When a neutral As atom on Sb's site in clean (110)-oriented InSb surface (surface supercell of 1.80 nm²) is calculated with r2SCAN+rVV10, the top-layer As Bader charge is -0.69 e, the Bader charge of the As atom in the second atomic layer is -0.81 e, the q_Bader(As), third atomic layer is -0.81 e, the Bader charge of the As atom in the fourth atomic layer is -0.80 e and the QTAIM charge of the As atom in the sixth atomic layer is -0.81 e.